We ran MACE-MPA-0 (machine-learned potential) on Sr2HfTiO6 (space group P4/m, tetragonal) (-1.5% equibiaxial strain in (001)) and found that its elastic strain energy is 5.586 meV atom⁻¹ and its ⟨σ∥⟩ (tension positive) is -4.647 GPa.
We ran revPBE+D3 on wurtzite zinc sulfide (-1% equibiaxial strain in (10-10)) and found that its elastic strain energy is 1.236 meV atom⁻¹ and its ⟨σ∥⟩ (tension positive) is -1.162 GPa.
We ran GGA-PBE on CuAu-ordered GaP0.5As0.5 (under biaxial strain of +2% in the (100) plane, other dimensions fixed) and found that its elastic strain energy is 8.557 meV atom⁻¹ and its ⟨σ∥⟩ (tension positive) is 3.117 GPa.
When ordered Si0.25Ge0.75O2 (space group C2, monoclinic) ([100] axis strained uniaxially by +1%) is calculated with GGA-PBEsol, the elastic strain energy is 0.148 meV atom⁻¹ and the uniaxial normal stress (compression negative) is 0.360 GPa.
When Laves phase KBi2 (+2.4% equibiaxial strain in (001)) is calculated with PBE+D3(BJ) (remark: doubtful: the k-mesh, or the interpolation on it, may be too coarse), the elastic strain energy is 1.197 meV atom⁻¹ and the ⟨σ∥⟩ (tension positive) is 0.549 GPa.
We ran MACE-MPA-0 (machine-learned potential) on rock-salt lead telluride (space group Fm-3m, cubic) ([001] axis strained uniaxially by +1.2%) and found that its elastic strain energy is 1.347 meV atom⁻¹ and its uniaxial normal stress (compression negative) is 1.000 GPa.
When zinc-blende Si0.5Ge0.5 (space group F-43m, cubic) (+1.6% equibiaxial strain in (110)) is calculated with MS2, the elastic strain energy is 6.965 meV atom⁻¹ and the ⟨σ∥⟩ (tension positive) is 3.138 GPa.
We ran GGA-PBE on zinc-blende ZnSe (space group F-43m, cubic) ([111] axis strained uniaxially by +2%) and found that its elastic strain energy is 3.163 meV atom⁻¹ and its uniaxial normal stress (compression negative) is 1.677 GPa.
When cubic AlLaO3 (space group Pm-3m, cubic) ([110] axis strained uniaxially by +3%) is calculated with MACE-MPA-0+D3(BJ) (machine-learned potential), the elastic strain energy is 9.717 meV atom⁻¹ and the uniaxial normal stress (compression negative) is 9.397 GPa.
When Al2PAs (space group R3m) (+3.6% biaxial strain in the (0001) plane, other dimensions held) is calculated with PBE+D3(BJ), the elastic strain energy is 31.94 meV atom⁻¹ and the ⟨σ∥⟩ (tension positive) is 6.104 GPa.
We ran PET-OMat-S (machine-learned potential) on Ru3NiSi4 (space group Pm, monoclinic) (-2.4% equibiaxial strain in (100)) and found that its elastic strain energy is 15.71 meV atom⁻¹ and its ⟨σ∥⟩ (tension positive) is -8.054 GPa.
We ran GFN1-xTB (tight binding) on ordered Sn0.25Si0.75 (space group P-3m1, trigonal) (under biaxial strain of -1.5% in the (10-10) plane, other dimensions fixed) and found that its elastic strain energy is 6.303 meV atom⁻¹ and its ⟨σ∥⟩ (tension positive) is -2.894 GPa.
When delta-MoN (space group P63mc) (+2% biaxial strain in the (0001) plane) is calculated with PET-OMat-S (machine-learned potential), the elastic strain energy is 12.71 meV atom⁻¹ and the ⟨σ∥⟩ (tension positive) is 9.685 GPa.
When CrSi2-type HfSn2 (-1.2% equibiaxial strain in (0001)) is calculated with PET-OMat-S (machine-learned potential), the elastic strain energy is 3.330 meV atom⁻¹ and the ⟨σ∥⟩ (tension positive) is -2.019 GPa.
When ordered Ge0.25Si0.75 (space group C2/m, monoclinic) ([100] axis strained uniaxially by +0.75%) is calculated with Tersoff (force field), the elastic strain energy is 0.584 meV atom⁻¹ and the uniaxial normal stress (compression negative) is 1.201 GPa.
When a 2D sheet of molybdenum disulfide (MoS2) (uniaxial Δa/a0 = -2%, with a the shortest lattice vector) is calculated with GFN1-xTB (tight binding), the elastic strain energy is 3.220 meV atom⁻¹ and the uniaxial stress (tension positive) is -1.705 N/m.
When In2Al4NP5 (space group Cm, monoclinic) (+1.5% uniaxial deformation along [100], cell otherwise fixed) is calculated with r²SCAN, the elastic strain energy is 2.273 meV atom⁻¹ and the uniaxial normal stress (compression negative) is 2.475 GPa.
We ran MACE-MPA-0 (machine-learned potential) on high quartz (silica) ([1-100] axis strained uniaxially by +0.5%) and found that its elastic strain energy is 0.144 meV atom⁻¹ and its uniaxial normal stress (compression negative) is 0.656 GPa.
When ordered Sn0.25Ge0.125Si0.625 (space group Cm, monoclinic) ([001] axis strained uniaxially by +1.6%) is calculated with GGA-PBE, the elastic strain energy is 1.711 meV atom⁻¹ and the uniaxial normal stress (compression negative) is 1.427 GPa.
When InGaAsSb (space group P3m1, trigonal) (-1.6% equibiaxial strain in (10-10)) is calculated with SevenNet-l3i5 (machine-learned potential), the elastic strain energy is 3.247 meV atom⁻¹ and the ⟨σ∥⟩ (tension positive) is -1.085 GPa.
We ran PET-OMAD-S (machine-learned potential) on AlVC2 (space group P3m1, trigonal) (under biaxial strain of +2% in the (0001) plane, other dimensions fixed) and found that its elastic strain energy is 12.80 meV atom⁻¹ and its ⟨σ∥⟩ (tension positive) is 9.306 GPa.
We ran PET-MAD-S 1.6 (machine-learned potential) on Ba3ZrTi2O9 (space group P4/mmm, tetragonal) (-0.5% equibiaxial strain in (001)) and found that its elastic strain energy is 0.722 meV atom⁻¹ and its ⟨σ∥⟩ (tension positive) is -1.736 GPa.
We ran MACE-MPA-0+D3(BJ) (machine-learned potential) on ordered Cd0.5Zn0.5Te (space group Cm, monoclinic) (under biaxial strain of +3% in the (001) plane, other dimensions fixed) and found that its elastic strain energy is 16.24 meV atom⁻¹ and its ⟨σ∥⟩ (tension positive) is 2.543 GPa.
When Sc2GaAlO6 (space group P-6m2) (+2.4% uniaxial strain along [11-20]) is calculated with MACE-MPA-0 (machine-learned potential), the elastic strain energy is 3.726 meV atom⁻¹ and the uniaxial normal stress (compression negative) is 4.428 GPa.